{"formula": "Ga2Pt8Ni", "sg": "C2/m", "xc": "r2SCAN", "absolute value of eQV_zz/h at the gallium nucleus [MHz]": 23.1, "position of the highest-frequency peak in the gallium NQR spectrum [MHz]": 11.9}